DFT results

At the r²SCAN level, Zr$_2$Ga (I4/mcm) shows an average DOS within approximately ±0.4 eV of the Fermi level of 0.922 states/eV per atom. According to GGA-PBEsol, Ti$_3$TaNbRu$_5$ (Pm) has an average DOS within approximately ±0.4 eV of the Fermi level of 0.826 states/eV per atom and a mixing enthalpy with respect to P2/m Ti$_3$Nb$_2$Ru$_5$ and P2/m Ti$_3$Ta$_2$Ru$_5$ of 0.065 meV atom⁻¹.